At the r²SCAN level, sillenite-type GaBi12O20 shows a Fermi-level DOS including spin-orbit effects of 0.38 per eV per atom. At the r²SCAN level, Co5Hf4Sc (space group P4/mmm) shows a fractional change in magnetic moment per fractional change in volume of 1.49 and an inverse volume compressibility of 141 GPa. At the r²SCAN+rVV10 level, YYbCl6 (space group C2) shows a volume of 29.1 Å³/atom. According to r²SCAN+rVV10, PmSrKCl6 (space group P-31c) has an absolute value of eQV_zz/h at the strontium nucleus of 17.0 MHz, a highest Sr NQR frequency of 2.83 MHz, a main component V_zz of the EFG tensor at Cl of -2.91 ×10²¹ V/m², an EFG asymmetry parameter η at the Cl site of 0.70, an absolute value of eQV_zz/h at the chlorine nucleus of 5.75 MHz and a highest Cl NQR frequency of 3.10 MHz. According to r²SCAN+U, MoNdBa2O6 (space group C2/m) has an average spin moment m_s per Mo site including the moments it induces of 1 μ_B. At the r²SCAN+rVV10 level, MnBiNaSe3 (space group P21/m) shows a shortest Mn–Se bond length of 2.51 Å, a shortest Bi–Se bond length of 2.76 Å and a shortest Na–Se bond length of 3.02 Å. At the r²SCAN level, NiAs-type CoS (space group P63/mmc) shows a fractional change in magnetic moment per fractional change in volume of 2.77 and an inverse volume compressibility of 107 GPa. According to r²SCAN, Sr2Cu4BiAs3 (space group P-4m2) has a bulk modulus of 76 GPa. When SnCdAg2Se4 (orthorhombic, Cmc21) is measured, the formation enthalpy is -300.8 kJ/mol (298 K, EMF). At the r²SCAN+rVV10 level, SnCdAg2Se4 (space group Pm) shows a formation energy from the elements of -0.33 eV per atom. At the r²SCAN level, ZrSb2 (space group Pnnm) shows a formation energy from the elements of -0.64 eV per atom. According to HSE, VTlO2F2 (space group P21/m) has a calculated band-gap energy of 2.82 eV. At the r²SCAN level, InIr2Ti6 (space group C2/m) shows a Fermi-level DOS including spin-orbit effects of 0.70 per eV per atom. At the r²SCAN level, Pd3Mg (space group P63/mmc) shows an imaginary part of the dielectric constant due to interband transitions at 3 eV of 10 and an imaginary part of the dielectric constant due to interband transitions at 5 eV of 5.0. According to r²SCAN+rVV10 shifted to the HSE06 gap, Cs2HgGeCl6 (space group Fm-3m) has a coefficient of direct absorption for 589 nm light of 0.00 per μm and a photovoltaic efficiency limit of a 0.5 μm film from direct optical transitions of 8.0 %. At the r²SCAN level, ScTi2Mn9 (space group R-3m) shows a 11 component of the elastic stiffness tensor in Voigt notation of 183 GPa, a 12 component of the elastic stiffness tensor in Voigt notation of 13.0 GPa, a 13 component of the elastic stiffness tensor in Voigt notation of 13.0 GPa, a 33 component of the elastic stiffness tensor in Voigt notation of 173 GPa, a 44 component of the elastic stiffness tensor in Voigt notation of 61.9 GPa and a 14 component of the elastic stiffness tensor in Voigt notation of 4.0 GPa. According to r²SCAN+rVV10, AgLa3SiTe7 (space group P63) has a volume of 31.6 Å³/atom. At the r²SCAN level, Zn3Au2CuHfSc2 (space group Amm2) shows a small-sphere absorption in water over the 400–700 nm range of 19 μm²/μm³ and a small-sphere absorption in water over the 700–1350 nm range of 5.1 μm²/μm³. According to r²SCAN+rVV10, C8H6ClNO (space group P21/c) has a shortest H–N bond length of 1.03 Å, a shortest C–H bond length of 1.08 Å, a shortest C–O bond length of 1.23 Å, a nearest-neighbour spacing d(C–C) of 1.38 Å and a shortest C–Cl bond length of 1.75 Å. At the r²SCAN+U level, Fe2K4Cs2O5 (space group C2/m) shows a bulk modulus of 37 GPa. At the r²SCAN level, chalcopyrite ZnSnN2 (space group I-42d) shows a pressure derivative of the band gap of 16.0 meV/GPa, a calculated volumetric deformation potential of the energy gap of -2.42 eV, a calculated direct-gap volume deformation potential a_V of -2.42 eV and an inverse volume compressibility of 151 GPa. At the r²SCAN level, Sn2Ga5In4 (space group P2/m) shows a L* of 94, a CIELAB red-green coordinate a* of 1, a colour coordinate b* of 1 and a chroma C* of 1. According to r²SCAN, In5PdZr (space group P4/mmm) has a wavelength at the reflectance minimum of 600 nm and a reflectance at the dip minimum of 55 %. At the r²SCAN shifted to the HSE06 gap level, RhZnKF6 (space group Imma) shows an index of refraction along a at a wavelength of 589 nm of 1.58, a refractive index for 589 nm light polarised parallel to the b-axis of 1.63 and a n (E ∥ c, λ = 589 nm) of 1.56. At the r²SCAN+rVV10 level, PaSr2K3Te6 (space group C2/m) shows a hole effective mass perpendicular to the bc plane of 1.8 m0, an effective hole mass parallel to b of 2.7 m0 and a c-axis hole mass m_h,c of 6.9 m0.